Calculated properties

With HSE06, we obtain for Al on Hf's site next to N on O's site in HfO2 [Pca21] (charge -1, spin 1/2, on the O site with 3 Hf at a mean 2.10 Å, about C1 symmetry, nucleus: O with 1 Al at 1.99 Å and 2 Hf at 2.01 to 2.12 Å, 2.63 Å from the atom with the most spin) (remark: the electron may be partly the host's own) a ¹⁷O principal hyperfine coupling constant (smallest in magnitude) of -3.04 MHz, a ¹⁷O principal hyperfine coupling constant (middle by magnitude) of -3.19 MHz, a principal component of A(¹⁷O) with the largest absolute value of -15.1 MHz and a core-polarization contribution to the ¹⁷O isotropic hyperfine coupling constant of 2.96 MHz.

With HSE06, we obtain for a complex of C at the Al position and a missing Al atom (CAl–VAl) in alpha-aluminum oxide [R-3c] (charge +1, spin 3/2, about C1 symmetry, nucleus: O with 3 Al at 1.87 to 1.94 Å, 9.38 Å from the atom with the most spin, mean of 2 alike) (remark: a state with opposed spins is lower; the ground state is unsure) a ¹⁷O principal hyperfine coupling constant (smallest in magnitude) of 24.0 MHz, a ¹⁷O principal hyperfine coupling constant (middle by magnitude) of 24.1 MHz, a principal component of A(¹⁷O) with the largest absolute value of -97.0 MHz and a core-polarization contribution to the ¹⁷O isotropic hyperfine coupling constant of 33.8 MHz.